Crystal; Case; Theory; Remark; Result
MeOH adsorbed on β-Si3N4(0001) with 6.0 OH and 6.0 NH per nm²; coverage 0.67 per nm², intact; r²SCAN+rVV10; "not checked against measurements; the surface is metastable, as it has a lower form"; adsorption energy (negative if bound) -0.71 eV
the gas-phase reaction SiH3Me → SiHMe + H2; -; transition-state theory on r²SCAN-D4//PBE0-D3(BJ); "not checked against measurements; the saddle lies below the separated products"; "log10 of the high-pressure rate constant in s⁻¹ (200 °C) -12.6; log10 of the high-pressure rate constant in s⁻¹ (300 °C) -7.9; log10 of the high-pressure rate constant in s⁻¹ (400 °C) -4.6"
amorphous Al2O3 surface with OH groups at a density of 7.2 nm⁻², following the adsorption step Ru(PhEt)(Et-chd) + O-H* → O-Ru(PhEt)(Et-chd·H)*; reaction Ru(PhEt)(Et-chd·H)* + H2 → Ru(Et-chd·H)(H2)* + PhEt (with further changes of bonds), 1.11 nm² cell, gas at 10 Pa; transition-state theory on r²SCAN+rVV10; "not checked against measurements; a higher saddle may lie on the way; a lower path may exist; one patch of a glass that a learned potential made; the slab has a lower form"; "Arrhenius activation energy of the reaction from the adsorbed state (250 °C) 0.26 eV; log10 of the prefactor of the reaction from the adsorbed state in s⁻¹ (250 °C) 11.7; log10 of the rate constant of the reaction from the adsorbed state in s⁻¹ (250 °C) 9.1; log10 of the reaction probability per collision (250 °C) -3.5"
a-InGaZnO4 at a low density of 5.24 g/cm³; "Zn atom (bonded to 4 O; 3.71 Å from the defect) at an O vacancy (charge 0; the missing O was bonded to 2 Ga and 1 Zn; nearest metals Ga at 1.5 Å, Ga at 1.6 Å, Zn at 1.9 Å, Zn at 3.1 Å and Ga at 3.7 Å)"; r2SCAN meta-GGA; "not checked against measurements; a learned potential made the glass; with the core hole its sign may differ"; "initial-state Zn 1s binding-energy shift (relative to its element's mean in the defect-free film) -0.06 eV; initial-state Zn 1s binding-energy shift (relative to the same atom without the defect) 0.00 eV"